Calculated properties

r2SCAN+rVV10 run on 48.8SnO₂–22In₂O₃–29.3SiO₂ glass (mol%) (remark: a learned potential made the glass; this method failed its lab check; its conductivities tend to be low) finished: Allen–Feldman thermal conductivity κ_AF at T = 100 K = 0.389 W/(m K), Allen–Feldman thermal conductivity κ_AF at T = 150 K = 0.506 W/(m K), Allen–Feldman thermal conductivity κ_AF at T = 200 K = 0.584 W/(m K), Allen–Feldman thermal conductivity κ_AF at T = 250 K = 0.638 W/(m K), Allen–Feldman thermal conductivity κ_AF at T = 400 K = 0.723 W/(m K), Allen–Feldman thermal conductivity κ_AF at T = 500 K = 0.750 W/(m K)
r2SCAN+rVV10 run on a-O-Al-Hf (25 at.% Al and 12.5 at.% Hf, balance O) (remark: a learned potential made the glass; this method failed its lab check; its conductivities tend to be low) finished: Allen–Feldman thermal conductivity κ_AF at T = 600 K = 1.24 W/(m K)
r2SCAN+rVV10 run on amorphous As15Te33S26Se26 (remark: a learned potential made the glass; this method failed its lab check; its conductivities tend to be low) finished: Allen–Feldman thermal conductivity κ_AF at T = 100 K = 0.129 W/(m K), Allen–Feldman thermal conductivity κ_AF at T = 150 K = 0.134 W/(m K), Allen–Feldman thermal conductivity κ_AF at T = 200 K = 0.136 W/(m K), Allen–Feldman thermal conductivity κ_AF at T = 250 K = 0.137 W/(m K), Allen–Feldman thermal conductivity κ_AF at T = 400 K = 0.139 W/(m K), Allen–Feldman thermal conductivity κ_AF at T = 500 K = 0.139 W/(m K)
r2SCAN+rVV10 run on amorphous silicon aluminum oxynitride (Si0.65Al0.35O0.678N0.765) (remark: a learned potential made the glass; this method failed its lab check; its conductivities tend to be low) finished: Allen–Feldman thermal conductivity κ_AF at T = 600 K = 1.55 W/(m K)
r2SCAN+rVV10 run on amorphous silicon magnesium oxynitride (Si0.93Mg0.07O0.965N0.643) (remark: a learned potential made the glass; this method failed its lab check; its conductivities tend to be low) finished: Allen–Feldman thermal conductivity κ_AF at T = 100 K = 0.447 W/(m K), Allen–Feldman thermal conductivity κ_AF at T = 150 K = 0.674 W/(m K), Allen–Feldman thermal conductivity κ_AF at T = 200 K = 0.839 W/(m K), Allen–Feldman thermal conductivity κ_AF at T = 250 K = 0.962 W/(m K), Allen–Feldman thermal conductivity κ_AF at T = 400 K = 1.18 W/(m K), Allen–Feldman thermal conductivity κ_AF at T = 500 K = 1.26 W/(m K)
r2SCAN+rVV10 run on a-Se0.66Si0.34 (remark: a learned potential made the glass; this method failed its lab check; its conductivities tend to be low) finished: Allen–Feldman thermal conductivity κ_AF at T = 100 K = 0.131 W/(m K), Allen–Feldman thermal conductivity κ_AF at T = 150 K = 0.149 W/(m K), Allen–Feldman thermal conductivity κ_AF at T = 200 K = 0.160 W/(m K), Allen–Feldman thermal conductivity κ_AF at T = 250 K = 0.167 W/(m K), Allen–Feldman thermal conductivity κ_AF at T = 400 K = 0.178 W/(m K), Allen–Feldman thermal conductivity κ_AF at T = 500 K = 0.180 W/(m K)
r2SCAN+rVV10 run on a-Si0.65Ge0.35Ox (remark: a learned potential made the glass; this method failed its lab check; its conductivities tend to be low) finished: Allen–Feldman thermal conductivity κ_AF at T = 100 K = 0.421 W/(m K), Allen–Feldman thermal conductivity κ_AF at T = 150 K = 0.552 W/(m K), Allen–Feldman thermal conductivity κ_AF at T = 200 K = 0.635 W/(m K), Allen–Feldman thermal conductivity κ_AF at T = 250 K = 0.692 W/(m K), Allen–Feldman thermal conductivity κ_AF at T = 400 K = 0.794 W/(m K), Allen–Feldman thermal conductivity κ_AF at T = 500 K = 0.831 W/(m K)
r2SCAN+rVV10 run on amorphous Zr64Si36 oxide (remark: a learned potential made the glass; this method failed its lab check; its conductivities tend to be low) finished: Allen–Feldman thermal conductivity κ_AF at T = 600 K = 0.992 W/(m K)